Simulation summary

## BaCu5In [I-4m2]
r²SCAN results
absorptive part of the interband relative permittivity at 3 eV: 11
absorptive part of the interband relative permittivity at 5 eV: 5.2